{"compound": "tetragonal UPd5Al2", "space_group": "#139", "method": "r²SCAN", "formation energy from the elements [eV atom⁻¹]": -0.8}
{"compound": "Cd8Zn3RuTe12", "space_group": "P1", "method": "r²SCAN", "calculated density [g/cm3]": 5.77, "energy relative to the most stable decomposition products [meV atom⁻¹]": 103, "E_coh per atom [eV atom⁻¹]": 2.38}